Calculated properties

When a neutral Sr vacancy (V$_\text{Sr}$) in triclinic I$_4$Sr in P$\bar{1}$ (simulation box of 30 atoms) is calculated with PBEsol, the mean outward shift of the defect site's first shell of neighbours is -0.135 Å and the largest shift of a host atom is 1.170 Å.
When a Cu atom occupying a Pt lattice site (Cu$_\text{Pt}$) (next to 1 Ge, 6 Pt and 3 Si) in monoclinic ordered Pt$_2$Ge$_{0.2}$Si$_{0.8}$ in C2/m (10% Cu-doped) is calculated with r2SCAN, the lattice constant a is 20.55 Å, the lattice constant b is 5.557 Å, the lattice constant c is 4.107 Å, the mean distance from the doped site to its 10 nearest neighbours is 2.700 Å and the change in volume per atom is -0.873 %.